Computed values

Formula, Symmetry, Method, Relative mass loss Δm/m0 for the first F2 release step [%]
α-chromium(IV) fluoride, -, r²SCAN+rVV10, 14.8
orthorhombic KMgNiF7, "Imma, #74", r²SCAN, 3.7
orthorhombic CuTiF7, "Imma, #74", r²SCAN, 7.8
CaRhF7, P-1, r²SCAN, 6.9
orthorhombic CsKVF7, "Cmme, #67", r²SCAN+U, 5.3
monoclinic KNiF5, "C2/c, #15", r²SCAN, 4.9